{"formula": "ZrTiO4 (zirconium titanate)", "sg": "P-421m", "case": "+2% axial strain in the [001] direction", "xc": "r2SCAN+rVV10", "hole eff. mass (directional harmonic avg.) [m0]": 2.041, "strain energy per atom [meV/atom]": 5.277, "uniaxial tensile stress (negative in compression) [GPa]": 7.402}
{"formula": "CsO3Cl", "sg": "R3m", "xc": "AM05", "hole eff. mass (directional harmonic avg.) [m0]": 2.801}
{"formula": "CH2ClI", "sg": "Pna21", "case": "+0.5% biaxial strain parallel to (001)", "xc": "r2SCAN", "hole eff. mass (directional harmonic avg.) [m0]": 2.760}
{"formula": "Bi1 Ga1 O6 W1", "sg": "P312", "xc": "MS2", "hole eff. mass (directional harmonic avg.) [m0]": 0.526}
{"formula": "Cl5 Mo1 O1 Rb2", "sg": "I4mm", "xc": "OFR2", "hole eff. mass (directional harmonic avg.) [m0]": 2.398, "largest local magnetic moment (spin contribution) [μB]": 0.832}
{"formula": "Li1 Na1 Se6 Ta2", "sg": "Amm2", "xc": "PBEsol", "hole eff. mass (directional harmonic avg.) [m0]": 0.697}
{"formula": "C10H8N6", "sg": "P21", "case": "at 0.5 GPa", "xc": "HISS", "remark": "doubtful", "hole eff. mass (directional harmonic avg.) [m0]": 8.859}
{"formula": "C4H4N6S2", "sg": "C2/c", "case": "pressurized to 8 GPa", "xc": "vdW-DF2", "remark": "doubtful", "hole eff. mass (directional harmonic avg.) [m0]": 2.080}
{"formula": "C14H14Cl2ZnN2O", "sg": "P-1", "case": "using the C14H14Cl2HgN2O cell parameters", "xc": "rVV10", "remark": "doubtful", "hole eff. mass (directional harmonic avg.) [m0]": 2.264}
{"formula": "Se1 Sn2 Te1", "case": "ultrathin sheet", "xc": "PBEsol", "hole eff. mass (directional harmonic avg.) [m0]": 0.083}
{"formula": "Au4CoSn2S7", "sg": "C2", "xc": "r2SCAN", "remark": "not the ground state; doubtful", "hole eff. mass (directional harmonic avg.) [m0]": 1.629}
{"formula": "Hf2 S10 Sn2 Zr1", "sg": "P-3m1", "xc": "r2SCAN+D3(BJ)", "hole eff. mass (directional harmonic avg.) [m0]": 1.113}